Calculated properties

InGaZnO4 (amorphous, quench rate = 270 K/ps), O vacancy (charge +1; the missing O was bonded to 1 In and 2 Ga; nearest metals Ga at 1.5 Å, Ga at 1.7 Å, In at 2.4 Å, In at 3.4 Å and In at 3.7 Å) | HSE06 (remark: not checked against measurements; a learned potential made the glass) | energy of charge state q minus the mean energy of states q−1 and q+1 (q is never stable when positive) 1.21 eV
CH3-functionalized a-SiO2 with 4.1 Si-CH3 sites per nm², surface Si atom (bonded to 3 O and C; 1.6 Å below the surface's top heavy atom; one of 4 alike) | HSE06 ΔSCF on r2SCAN+rVV10 geometries (remark: its lab check passed, but had no case like this; one small patch, and a learned potential made the glass) | Si 2p3/2 XPS binding energy on the vacuum scale with single-line experimental calibration 107.46 eV | E_B(Si 2p3/2) − E_B(substrate Si 2p3/2) -0.65 eV